Simulation summary

[r²SCAN+D3(BJ)-ATM] Cu3Zn [C2/m], neutral Cu vacancy (site 2 of 3), 32-atom cell: density of states within about 0.4 eV of the Fermi level = 0.255 states/eV per atom